Formula  Symmetry  lab value  Method  Photon energy at which the absorption coefficient reaches 10 μm⁻¹ [eV]  Reflectivity at 589 nm [%]  Index of refraction n for 589 nm light  k at 589 nm  Index of refraction n for 193 nm light  k at 193 nm
SrScAgSe3  Cmcm  -  r2SCANh  2.838  25.39  3.028  0.098  2.101  1.545
silver arsenate  R3c  -  r²SCAN  2.965  15.29  2.255  0.230  1.928  0.991
Ag3PO4  R3c  Ag3PO4 (cubic H2_1, P-43n): refractive index 1.975 (at 589 nm)  HLE16  5.001  7.023  1.721  0.000  1.903  0.342
SrGe2O5  P-1  -  DSH  6.633  8.431  1.818  0.000  2.153  0.101
CuGaBr4  C2  -  revM06  5.837  9.003  1.857  0.000  1.979  0.420
In5SbP2S3  Pmm2  -  sX-LDA  2.400  28.40  3.248  0.314  1.471  2.064
lutetium stannate  Fd-3m  -  r²SCAN  5.102  11.69  2.039  0.000  2.594  0.355
Lu2ZrTiO7  Imma  -  DD-r2SCANH  5.280  12.64  2.103  0.000  2.368  0.711
silicon carbide  P3m1  SiC (P63mc): refractive index 2.68 (single crystal, single value for birefringent crystal)  LDA  4.546  22.44  2.800  0.000  3.988  1.890
Hg2Zn8S2Te5Se3  C2  -  optPBE-vdW  1.608  31.54  3.391  0.729  1.695  2.246
Cu2GaAlS4  Fmm2  -  HSE  3.888  18.18  2.487  0.000  2.977  1.516
RhPS  P213  -  BEEF-vdW  1.742  53.63  5.360  2.405  1.493  2.043
SrPbTi6O14  Pm  -  GW (G0W0@HSE06)  5.359  13.96  2.193  0.000  2.891  1.268
LaLuTa2N4O2  Fmm2  -  HSE  2.759  25.31  3.025  0.001  2.202  1.468